DFT results

At the PBEsol level, Na2RuO2Cl4 (space group I4/mmm) shows a ΔHf of -1.13 eV per atom.
According to BEEF-vdW, MgWN2 (space group P6_3mc) has a volume per atom of 11.1 Å³ per atom.
According to r2SCAN, BaSrFe2C6 (space group Fm-3m) (remark: doubtful) has a ΔHf of 1.37 eV per atom.
At the SCAN level, Ir2PdGa3 (space group P4/mmm) shows a density of states N(E) averaged over approximately EF ± 0.2 eV of 0.212 states/eV per atom.
According to r2SCAN, NbCoIrSi2 (space group I-4m2) has a theoretical band gap Eg of 0.00 eV.
At the HSE06 level, GeTeH2 (space group Cm) shows a theoretical band gap Eg of 2.31 eV.
According to PBEsol, In3AlP2As2 (space group Amm2) has a min. optical phonon freq. at Γ (imag. as negative) of 43.80 cm-1.
At the HSE06 level, MgRh3B (space group Pm-3m) shows a theoretical band gap Eg of 0.00 eV.